Simulation summary

[PBEsol] orthorhombic Ag₃Au₅Sn (space group #44): density of states within about 0.4 eV of the Fermi level = 0.287 states/eV per atom, energy of mixing from Ag8Sn and Au8Sn in the I4/mmm structure = -45.12 meV/atom
[PET-OMAD-S (machine-learned potential)] monoclinic La₂Cu₇AgSi₄ (space group #8): bulk modulus = 113 GPa
[PBEsol] Sr2MgSb2 (space group Cmc21), (010) surface, 8.8 Å film: ionization energy = 3.19 eV
[HISS] orthorhombic GaAlBAs₃ (space group #44): calculated smallest direct gap = 1.778 eV, hole mass (harmonic mean over directions) = 0.222 m_e
[HSE06] tetragonal Rb₂RuCl₄Br₂ (space group #139), (100) face, 3.6-Å-thick slab: net magnetic moment = 0.22 μB/atom
[r2SCAN] monoclinic Si₂GeO₆ (space group #8): bulk modulus = 236 GPa
[HSE06] orthorhombic Si₂N₂O (space group #36), Co incorporated on the Si sublattice, 1 out of 16: lattice constant a = 8.944 Å, lattice constant b = 5.522 Å, lattice constant c = 4.882 Å, mean distance from the doped site to its 4 nearest neighbours = 1.823 Å, change in volume per atom = 1.395 %
[PET-OMat-S (machine-learned potential)] Mg3ZnSe4 (space group P-43m): shear modulus (Hill average) = 18.57 GPa, Young's modulus (Hill average) = 49.24 GPa, elastic constant C11 = 62.61 GPa, elastic constant C12 = 39.36 GPa, elastic constant C44 = 25.42 GPa, Poisson's ratio (Hill average) = 0.326